crystal	space group	theory	remark	formation energy [eV/atom]
Zr4NiCo	No. 97	WC	doubtful: it includes the strain energy of another functional's geometry	-0.3
Y4ZnGa3	No. 123	BLYP	-	-0.5
BeZn7S5Se3	No. 156	AM05	doubtful: it includes the strain energy of another functional's geometry	-0.7
Mg2CuZnO4	No. 25	HSE06 hybrid DFT	doubtful: it includes the strain energy of another functional's geometry	-1.7
MoCu2	C2/c	AM05	doubtful: it includes the strain energy of another functional's geometry	0.3
ZrNiP	P63/mmc	DFT (PBEsol)	-	-1.3
BaSr2As2	P-3m1	N12	-	-0.9
IrRu3	No. 44	r²SCAN+SOC	doubtful: it includes the strain energy of another functional's geometry	0.0
Pb3SnSe3Te	No. 160	MACE-MPA-0 (machine-learned potential)	-	-0.5
CsLiMgO2	No. 12	LAK	doubtful: it includes the strain energy of another functional's geometry	-2.1
Mg7BeSe8	No. 156	PET-OMat-S+D3(BJ) (machine-learned potential)	-	-1.1
VNbO5	No. 129	vdW-DF2	-	-2.7
Ba2PdPtH8	C2/m	r2SCAN meta-GGA	-	-0.6
Ag2HgSiSe3Te	No. 8	N12	-	-0.2
ZrWVN2	Cc	SG4	-	-1.0
HfZn2	No. 164	r2SCAN meta-GGA	-	-0.1